Computed values

* ScPd$_6$Pb$_2$ (#189): r2SCAN-L heat of formation -0.42 eV per atom
* Pt3Cu4 (R3m): r²SCAN heat of formation -0.09 eV per atom
* TlTaF8 (Amm2): PET-MAD-S 1.6 (machine-learned potential) heat of formation -2.85 eV per atom
* LaCdIn (#186): PBEsol heat of formation -0.53 eV per atom
* Fe$_2$MnPt (#225): revTPSS (remark: doubtful: it includes the strain energy of another functional's geometry) heat of formation 0.03 eV per atom
* NbRe$_2$S$_4$Se$_2$ (#156): LDA (remark: doubtful: it includes the strain energy of another functional's geometry) heat of formation -0.57 eV per atom
* K3NaAg2SbBi (P1): PBEsol heat of formation -0.32 eV per atom
* Li2AuBi (Cmcm): PBEsol heat of formation -0.42 eV per atom
* Sc$_4$ZrCd$_5$ (#123): optB88-vdW (remark: doubtful: it includes the strain energy of another functional's geometry) heat of formation -0.32 eV per atom
* Hf$_2$Ga$_3$ (#63): r²SCAN heat of formation -0.47 eV per atom
* VSn$_2$ (#70): SevenNet-l3i5 (machine-learned potential) heat of formation -0.06 eV per atom
* VW$_3$Se$_8$ (#44): rev-vdW-DF2 heat of formation -0.58 eV per atom
* Rh$_3$Ni$_3$Cu$_2$Al$_8$ (#123): PBEsol heat of formation -0.70 eV per atom
* IrPtNi$_4$Al$_6$ (#107): LDA (remark: doubtful: it includes the strain energy of another functional's geometry) heat of formation -0.78 eV per atom
* Ca$_4$PtAg (#15): PET-OMat-S (machine-learned potential) heat of formation -0.49 eV per atom
* Pd$_2$AuIn (#123): HSE06 heat of formation -0.59 eV per atom
* BaCaMg4As4 (Cmme): PBEsol heat of formation -0.83 eV per atom
* Ga$_3$AlP$_3$As (#25): LDA (remark: doubtful: it includes the strain energy of another functional's geometry) heat of formation -0.42 eV per atom
* TaIr7 (Fm-3m): r²SCAN heat of formation -0.32 eV per atom
* Zr$_3$InN (#221): r²SCAN heat of formation -0.98 eV per atom
* Bi$_2$S$_2$Te (#160): r2SCAN+D3(BJ) heat of formation -0.41 eV per atom
* Zr$_2$GeAs$_3$ (#115): rSCAN (remark: doubtful: it includes the strain energy of another functional's geometry) heat of formation -0.91 eV per atom
* monoclinic KZn₂I₅ (C2): SevenNet-l3i5 (machine-learned potential) heat of formation -0.93 eV per atom
* RuIrCo (Pmm2): r2SCAN-L (remark: doubtful: it includes the strain energy of another functional's geometry) heat of formation 0.08 eV per atom
* V$_8$Ir (#139): r²SCAN heat of formation -0.26 eV per atom
* Ca$_2$TaPbO$_6$ (#146): HSE06 (remark: doubtful: it includes the strain energy of another functional's geometry) heat of formation -2.47 eV per atom
* Ti$_5$Ni$_3$ (#229): HSE06 heat of formation -0.11 eV per atom
* AgSn$_2$Bi (#11): PBEsol heat of formation 0.02 eV per atom
* HfMoCo$_2$Si$_4$ (#47): r²SCAN heat of formation -0.21 eV per atom
* YCuPbS$_3$ (#11): r²SCAN heat of formation -1.33 eV per atom
* ScAuSn (#189): LDA (remark: doubtful: it includes the strain energy of another functional's geometry) heat of formation -0.68 eV per atom
* W$_4$Ru$_2$CoCu (#38): optB88-vdW (remark: doubtful: it includes the strain energy of another functional's geometry) heat of formation 0.13 eV per atom